orthorhombic CrWB₈ in Pmn2₁, orthorhombic, superlattice, 2/2 stacking; r²SCAN; average distance from W to its 12 nearest neighbors: 2.263 Å
Mo2W2Ir2PtAg in Pmm2, 1 + 1 superlattice; r²SCAN; average distance from W to its 12 nearest neighbors: 2.780 Å
MoWIrPt5 in Amm2, 1 + 1 superlattice; r²SCAN; average distance from W to its 12 nearest neighbors: 2.768 Å
orthorhombic MoWPt₄Co₂ in Amm2, orthorhombic, superlattice, 1/1 stacking; PBEsol; average distance from W to its 12 nearest neighbors: 2.686 Å
orthorhombic VWB₄ in Pmmm, orthorhombic, superlattice, 1/1 stacking; r²SCAN; average distance from W to its 12 nearest neighbors: 2.357 Å